Computed values

Calculations on C₇Mg₆Na₂O₂₁ in #165 (species: CO2, start: crystal) with r²SCAN (remark: the crystal is unstable) yield a CO₂ release energy of 1.15 eV per molecule.